When Sc2C3N6 in R-3c (at 5 GPa) is calculated with r²SCAN, the calculated lowest direct bandgap is 3.690 eV.
When SnMg2Se4 in Cmc21 is calculated with HSE, the calculated lowest direct bandgap is 1.270 eV.
When In2Al5Sb6As in R3m (-3% biaxial strain in the (0001) plane) is calculated with GGA-PBEsol (remark: doubtful: the gap is so narrow that the bands may be crossed or inverted), the calculated lowest direct bandgap is 0.041 eV.
When C6H12N2O4 in P-1 (at 4 GPa) is calculated with HSE06+D3, the calculated lowest direct bandgap is 4.793 eV.